Simulation summary

Q: What does r2SCAN meta-GGA give for monoclinic Sr₂CrNbO₆ [C2/m, No. 12] (+2% uniaxial strain parallel to [010]) (remark: not the ground state; without LO-TO splitting)?
A: The top zone-centre optical mode is 820 cm⁻¹.

Task: estimate the PET-OMAD-S (machine-learned potential) result for Ca6SnO8 [Fm-3m] (remark: without LO-TO splitting).
Answer: top zone-centre optical mode 514 cm⁻¹

Q: What does rVV10 give for triclinic NiTeSe₄ [P1̄, No. 2] (remark: without LO-TO splitting)?
A: The top zone-centre optical mode is 228 cm⁻¹.

Q: What does HSE03 give for trigonal Ag₂HfP₂ [P3̄m1, No. 164] (remark: without LO-TO splitting)?
A: The top zone-centre optical mode is 299 cm⁻¹.

Q: What does GGA-PBEsol give for Hf2CN4 [P-3m1] (remark: without LO-TO splitting)?
A: The top zone-centre optical mode is 2111 cm⁻¹.

Task: estimate the rVV10 result for rhombohedral MgTl₂S₄ [R3̄m, No. 166] (same cell size and shape as MgTl₂Se₄) (remark: without LO-TO splitting).
Answer: top zone-centre optical mode 309 cm⁻¹

Task: estimate the SOGGA result for rhombohedral AgGeP [R3m, No. 160] (remark: without LO-TO splitting).
Answer: top zone-centre optical mode 437 cm⁻¹

Q: What does HSE06 hybrid DFT give for KLa2NbO6 [C2/m] (+3% biaxial strain in the (010) plane, other dimensions held) (remark: without LO-TO splitting)?
A: The top zone-centre optical mode is 792 cm⁻¹.